Calculated properties

When the aqueous-phase conversion of [Pt(OH)$_3$(H$_2$O)]⁻ to [Pt(OH)$_4$]²⁻ with release of H⁺ is calculated with ωB97M-V/SMD//B3LYP-D4 with 12 explicit outer waters plus a DLPNO-CCSD(T) correction found without them (remark: the same calculation in ωB97M-V/SMD missed its lab check; the method's mean absolute error on like measurements is 1.9 log units), the acid dissociation exponent at 25 °C is 10.4.
When the Zr$_\text{Si}$-v$_\text{O}$ associate in alpha-quartz SiO$_2$ (charge -1, spin 1/2, about C1 symmetry, nucleus: Zr with 3 O at 1.98 to 2.01 Å, part of the defect and with the most spin) is calculated with HSE (remark: hardly checked against measurements for such a metal; much of the isotropic part may be the PAW potential's error; the isotropic part is numerically unsure by about 3 MHz; the orbital term is left out, and may be large; the isotropic part lacks core polarization), the zirconium-91 principal hyperfine coupling (smallest in magnitude) is -0.24 MHz, the zirconium-91 principal hyperfine coupling (intermediate in magnitude) is 28.0 MHz and the ⁹¹Zr principal hyperfine coupling constant of largest magnitude is 79.7 MHz.